We ran r2SCAN+rVV10 on a C atom (bonded to H and 2 C, and to Ir of the surface) of intact adsorbed (1,3-cyclohexadiene)(methylcyclopentadienyl)iridium on bare Ir(111) slab (surface concentration Γ = 0.98 nm⁻²) (remark: partly dissociated, with a bond stretched by over 18%) and found that its d_C-H is 1.09 angstrom, its shortest C–C bond length is 1.49 angstrom, its length of the longest carbon–carbon bond is 1.50 angstrom, its adsorbate–substrate bond distance d(C–Ir) is 2.10 angstrom and its height h above the top non-H atom of the adsorbate-free slab is 2.1 angstrom.
We ran r2SCAN+rVV10 on a C atom (in a molecule with no bond to the surface; bonded to 3 H and C; one of 2 alike) of intact adsorbed acetone on amorphous SiO2 with 4.1 OH groups/nm² (surface concentration Γ = 0.69 nm⁻²) (remark: one small patch, and a learned potential made the glass; the surface is metastable, as it has a lower form; at best metastable, as a reacted form is lower) and found that its d_C-H is 1.09 angstrom, its length of the C–C bond is 1.49 angstrom and its height h above the top non-H atom of the adsorbate-free slab is -0.4 angstrom.
When a C atom (in C6H15O3Si; bonded to 3 H and C; one of 3 alike) of the adsorbed product of the step Si-H* + Si(OEt)4 → Si-Si(OEt)3* + EtOH on Si(100)-(2×1), with one H on each dimer atom (coverage 0.85 per nm²) is calculated with r2SCAN+rVV10 (remark: the product may have lower forms), the d_C-H is 1.09 angstrom, the length of the C–C bond is 1.51 angstrom and the height h above the top non-H atom of the adsorbate-free slab is 4.3 angstrom.
We ran r2SCAN+rVV10 on a C atom (in C5H7O2; bonded to 3 H and C; one of 2 alike) of reacted acetylacetone (enol) (split into C5H7O2 (on In) and H (on O)) on clean bixbyite In2O3(111) surface (surface concentration Γ = 0.56 nm⁻²) (remark: other products may be lower) and found that its d_C-H is 1.09 angstrom, its length of the C–C bond is 1.50 angstrom and its height h above the top non-H atom of the adsorbate-free slab is 2.1 angstrom.